Calculated properties

Task: estimate the r²SCAN result for triclinic Ta3Ti2W (P-1).
Answer: formation enthalpy -0.01 eV atom⁻¹